{"compound": "free-standing (100) slab of tetragonal (P42/nmc) ZrO₂ with 8 cation layers", "system": "O exchanged for NH on both surfaces at 3 per 37 Å² each, indexed to lattice parameters 3.6, 3.6 and 5.2 Å", "method": "HSE06 on r²SCAN+rVV10 geometries", "remark": "not checked against measurements; it may have no barrier to the lower form; rough, as the bare film leaves this phase; only metastable", "formation energy per NH replacing one O of the pristine slab, using NH₃ and producing H₂O (negative if favorable) [eV]": 1.120}
{"compound": "unsupported (001) nanosheet comprising 6 cationic layers of orthorhombic Pca21-HfO₂", "system": "biaxially strained by +1.5%, positive and negative faces capped with OH⁻ and H⁺ respectively, 1 of each per 27 Å² cell, polar axis [001]", "method": "one-shot HSE06 on r²SCAN+rVV10 orbitals and geometries", "remark": "not checked against measurements; rough, as the bare film leaves this phase", "E(products) − E(reactants) per pair of charges put on the faces when the bare slab takes up H₂O [eV]": -0.472}
{"compound": "unsupported (111) nanosheet comprising 8 cationic layers of orthorhombic Pca21-Hf₀.₅Zr₀.₅O₂", "system": "polarization along the c axis, alternating Hf/Zr layers, coverage of 4 H₂O per 45 Å² on each surface", "method": "r²SCAN+rVV10", "remark": "this method missed its lab check; includes the effect of the field from its faces' net charge", "ΔE_ads per H₂O vs. the bare slab (exothermic if negative) [eV]": -1.302}